Simulation summary

| Crystal | Symmetry | Method | Result |
|---|---|---|---|
| Ta$_{2}$CP | P6$_{3}$/mmc | DFT-r2SCAN | nearest-neighbour bond length d(Ta–C) 2.22 Å; nearest-neighbour bond length d(Ta–P) 2.57 Å |
| MgCu$_{5}$Zn$_{2}$ | Immm | DFT-r2SCAN | nearest-neighbour bond length d(Cu–Zn) 2.46 Å; first-neighbor distance r(Mg–Mg) 2.67 Å |
| BaGeS$_{3}$ | P2$_{1}$/c | r2SCAN+rVV10 | nearest-neighbour bond length d(Ge–S) 2.15 Å; nearest-neighbour bond length d(Ba–S) 3.15 Å |
| C$_{7}$H$_{6}$N$_{4}$O$_{4}$ | P-1 | r2SCAN+rVV10 | nearest-neighbour bond length d(H–N) 1.01 Å; nearest-neighbour bond length d(C–H) 1.08 Å; nearest-neighbour bond length d(O–N) 1.23 Å; first-neighbor distance r(N–N) 1.30 Å; first-neighbor distance r(C–C) 1.37 Å |
| PdCuGa | C2/m | DFT-r2SCAN | nearest-neighbour bond length d(Cu–Ga) 2.53 Å; nearest-neighbour bond length d(Pd–Ga) 2.56 Å |
| KCuSe | Cmcm | r2SCAN+rVV10 | nearest-neighbour bond length d(Cu–Se) 2.27 Å; nearest-neighbour bond length d(K–Se) 3.28 Å |
| BaCa3Zn4 | P4/mmm | DFT-r2SCAN | nearest-neighbour bond length d(Ca–Zn) 3.16 Å; nearest-neighbour bond length d(Ba–Zn) 3.39 Å |
| Ca$_{2}$Cu$_{3}$AgAs$_{4}$ | P-4m2 | DFT-r2SCAN | nearest-neighbour bond length d(Cu–As) 2.35 Å; nearest-neighbour bond length d(Ag–As) 2.61 Å; nearest-neighbour bond length d(Ca–As) 3.15 Å |
| BaAu2Te2 | Pnma | r2SCAN+rVV10 | nearest-neighbour bond length d(Au–Te) 2.69 Å; nearest-neighbour bond length d(Ba–Au) 3.50 Å |
| Y$_{3}$Mg$_{2}$Ag | P4/mmm | DFT-r2SCAN | nearest-neighbour bond length d(Y–Ag) 3.16 Å; nearest-neighbour bond length d(Y–Mg) 3.26 Å |
| YCuZnGa$_{2}$ | I-4m2 | DFT-r2SCAN | first-neighbor distance r(Ga–Ga) 2.44 Å; nearest-neighbour bond length d(Cu–Ga) 2.46 Å; nearest-neighbour bond length d(Zn–Ga) 2.46 Å; nearest-neighbour bond length d(Y–Ga) 3.15 Å |
| Na2ZnGe2S6 | Cc | DFT-r2SCAN | nearest-neighbour bond length d(Ge–S) 2.17 Å; nearest-neighbour bond length d(Zn–S) 2.34 Å; nearest-neighbour bond length d(Na–S) 2.79 Å |
| Cs4Au6Se5 | P31m | r2SCAN+rVV10 | nearest-neighbour bond length d(Au–Se) 2.43 Å; nearest-neighbour bond length d(Cs–Se) 3.54 Å |
| NH$_{4}$BPO$_{4}$F | P2$_{1}$3 | DFT-r2SCAN | nearest-neighbour bond length d(N–H) 1.02 Å; nearest-neighbour bond length d(B–F) 1.40 Å; nearest-neighbour bond length d(B–O) 1.46 Å; nearest-neighbour bond length d(P–O) 1.50 Å |
| Rh$_{2}$Pt$_{3}$Sn | Fddd | DFT-r2SCAN | first-neighbor distance r(Pt–Pt) 2.75 Å; nearest-neighbour bond length d(Rh–Pt) 2.77 Å; nearest-neighbour bond length d(Rh–Sn) 2.77 Å |
| Sc$_{3}$Hf$_{2}$In$_{3}$ | Immm | DFT-r2SCAN | nearest-neighbour bond length d(Hf–In) 3.03 Å; nearest-neighbour bond length d(Sc–In) 3.05 Å |
| YbRuRhGe2 | I-4m2 | DFT-r2SCAN | nearest-neighbour bond length d(Rh–Ge) 2.42 Å; nearest-neighbour bond length d(Ru–Ge) 2.42 Å; nearest-neighbour bond length d(Yb–Ge) 3.23 Å |
| ZrTaNi$_{2}$ | Amm2 | DFT-r2SCAN | first-neighbor distance r(Ni–Ni) 2.53 Å; nearest-neighbour bond length d(Ta–Ni) 2.60 Å; nearest-neighbour bond length d(Zr–Ni) 2.63 Å |
| NpHCl6 | P-1 | r2SCAN+rVV10 | nearest-neighbour bond length d(H–Cl) 1.56 Å; nearest-neighbour bond length d(Np–Cl) 2.46 Å |
| Na | P6$_{3}$/mmc | DFT-r2SCAN | first-neighbor distance r(Na–Na) 3.76 Å |
| Y$_{2}$ScAs$_{3}$ | I4/mmm | DFT-r2SCAN | nearest-neighbour bond length d(Sc–As) 2.78 Å; nearest-neighbour bond length d(Y–As) 2.84 Å |
| Y$_{3}$ScRh$_{4}$ | P4/mmm | DFT-r2SCAN | nearest-neighbour bond length d(Sc–Rh) 2.82 Å; nearest-neighbour bond length d(Y–Rh) 2.94 Å |
| CrRh$_{2}$Ir | Amm2 | DFT-r2SCAN | nearest-neighbour bond length d(Cr–Ir) 2.65 Å; nearest-neighbour bond length d(Cr–Rh) 2.65 Å |
| CuFeRh4Se8 | F-43m | DFT-r2SCAN | nearest-neighbour bond length d(Fe–Se) 2.40 Å; nearest-neighbour bond length d(Cu–Se) 2.43 Å; nearest-neighbour bond length d(Rh–Se) 2.47 Å |
| Mg$_{4}$Sn$_{3}$ | Immm | DFT-r2SCAN | nearest-neighbour bond length d(Mg–Sn) 3.08 Å; first-neighbor distance r(Mg–Mg) 3.17 Å |
| Nb$_{6}$MnAs$_{2}$ | P-62m | DFT-r2SCAN | nearest-neighbour bond length d(Nb–Mn) 2.48 Å; nearest-neighbour bond length d(Nb–As) 2.71 Å |
| In$_{2}$Ti$_{3}$S$_{8}$ | C2/m | DFT-r2SCAN | nearest-neighbour bond length d(Ti–S) 2.38 Å; nearest-neighbour bond length d(In–S) 2.45 Å |
| K2CeAcTe4 | P2/m | r2SCAN+rVV10 | nearest-neighbour bond length d(Ce–Te) 3.23 Å; nearest-neighbour bond length d(Ac–Te) 3.32 Å; nearest-neighbour bond length d(K–Te) 3.49 Å |
| RuCuGa$_{2}$ | Cmme | DFT-r2SCAN | first-neighbor distance r(Cu–Cu) 2.51 Å; first-neighbor distance r(Ga–Ga) 2.51 Å; nearest-neighbour bond length d(Ru–Ga) 2.54 Å |
| Ca$_{2}$MgMnSe$_{4}$ | P2/m | DFT-r2SCAN | nearest-neighbour bond length d(Mg–Se) 2.77 Å; nearest-neighbour bond length d(Mn–Se) 2.77 Å; nearest-neighbour bond length d(Ca–Se) 2.93 Å |
| cesium hexabromouranate(IV) | Fm-3m, cubic | r2SCAN+U | nearest-neighbour bond length d(U–Br) 2.79 Å; nearest-neighbour bond length d(Cs–Br) 3.97 Å |
| CsBaNpBr6 | P-31c | r2SCAN+U | nearest-neighbour bond length d(Np–Br) 2.92 Å; nearest-neighbour bond length d(Ba–Br) 3.22 Å; nearest-neighbour bond length d(Cs–Br) 3.65 Å |